DFT results

SrCa₂Al [P4/mmm, No. 123] was studied in SevenNet-0 (machine-learned potential) (remark: without LO-TO splitting), where its highest zone-center phonon equals 182 cm-1.
Within PET-MAD-S 1.6 (machine-learned potential), Sr₃Cu₂In₄ [C2/m, No. 12] (remark: without LO-TO splitting) is found to have a highest zone-center phonon of 154 cm-1.
Y₄SeS₂ [R3̄m, No. 166] was studied in GGA-PBEsol (remark: without LO-TO splitting), where its highest zone-center phonon equals 313 cm-1.
Within GGA-PBEsol, Cr₄Al [I4/m, No. 87] (remark: without LO-TO splitting) is found to have a highest zone-center phonon of 404 cm-1.
V₄MoIr₅ [P4/mmm, No. 123] was studied in PET-MAD-S 1.6 (machine-learned potential) (remark: without LO-TO splitting), where its highest zone-center phonon equals 292 cm-1.
Within PET-OMat-S (machine-learned potential), Zn₂SnSiAs₄ [I4̄2m, No. 121] (remark: without LO-TO splitting) is found to have a highest zone-center phonon of 386 cm-1.
Au₃Sn₂Ge₂ [C2/m, No. 12] was studied in PET-OMat-S (machine-learned potential) (remark: without LO-TO splitting), where its highest zone-center phonon equals 198 cm-1.
BaYIn₂ [P4/mmm, No. 123] was studied in GGA-PBEsol (remark: without LO-TO splitting), where its highest zone-center phonon equals 127 cm-1.
Within GGA-PBEsol, TiFe2Co5 [I4/mmm] (remark: without LO-TO splitting) is found to have a highest zone-center phonon of 320 cm-1.
Within PET-OMat-S (machine-learned potential), Au₅Ag₄Zn₄ [I4/m, No. 87] (remark: without LO-TO splitting) is found to have a highest zone-center phonon of 161 cm-1.
Y₃Ru₂Ni [P4/mmm, No. 123] was studied in PET-OMat-S (machine-learned potential) (remark: without LO-TO splitting), where its highest zone-center phonon equals 206 cm-1.
TlTaF₆ [R3̄m, No. 166] was studied in SevenNet-0 (machine-learned potential) (remark: without LO-TO splitting), where its highest zone-center phonon equals 650 cm-1.